Calculated properties

Within DFT-r2SCAN, Sr4CoNbO8 (Cmmm) is found to have a net magnetization of 0.0 μB per atom.
As measured, MgSe (F-43m) has a band gap of 4.05 eV (zinc blende, 300 K). zinc-blende MgSe (F-43m) was studied in DFT-HSE06, where its calculated min. direct gap equals 3.68 eV.
tetragonal Zr2TiO6 (P4_2/mnm, #136) was studied in DD-r2SCANH with spin-orbit coupling, where its calculated band gap equals 4.7 eV.
Within DFT (LDA), monoclinic Ti6C5 (10-1) (C2/m, #12) is found to have a work function Φ of 4.3 eV.
monoclinic Ho3Cu7Si4 (20-1) (C2/m, #12) was studied in DFT-r2SCAN, where its surface energy equals 1.4 J/m2.
orthorhombic YZr3Ir2 (Pmc2_1, #26) was studied in DFT-r2SCAN, where its calculated band gap equals 0.0 eV.
Experiment gives Pb2SiS4 (P21/c) a density of 5.51 g/cm³ (monoclinic, calculated from X-ray cell). Within DFT-r2SCAN, monoclinic lead thiosilicate (P2_1/c, #14) is found to have a ρ of 5.24 g/cm^3, an energy relative to competing phases of 5 meV atom⁻¹ and an atomization energy per atom of 3.91 eV/atom.
hexagonal CsSc(SeO3)2 (P6_3mc, #186) was studied in r2SCAN+rVV10, where its ρ equals 4.24 g/cm^3, its energy relative to competing phases equals 12 meV atom⁻¹ and its atomization energy per atom equals 4.68 eV/atom.
SrBiO2(NO3) (Cmcm) was studied in DFT-r2SCAN, where its ρ equals 5.30 g/cm^3, its energy relative to competing phases equals 13 meV atom⁻¹ and its atomization energy per atom equals 4.37 eV/atom.
MgSiAsP (I212121) was studied in DFT-HSE06, where its calculated min. direct gap equals 1.89 eV and its calculated E_g (with SOC) equals 1.87 eV.
Within DFT-r2SCAN, orthorhombic NbRuB (201) (Pmma, #51) (remark: on (201), with the saddle 0.95 eV below the gas) is found to have a ΔE‡_diss from H2O(g) (r²SCAN) of 0.00 eV.
Within DFT-r2SCAN, tetragonal PbCu3S4 (I-42m, #121) is found to have a formation energy of -0.3 eV/atom.